Formula, Case, Method, Remark, Effective correlation energy U [eV]
N on O's site in amorphous In-Ga-Zn oxide (In:Ga:Zn = 2:1:1), "at an O site originally bonded to Zn at 1.99 Å, Zn at 2.02 Å, In at 2.15 Å, In at 2.17 Å", DD-PBE0, "a learned potential made the glass; not checked against measurements, and a related check on crystals missed; a single hole may be bound too weakly; one site in one model", 0.51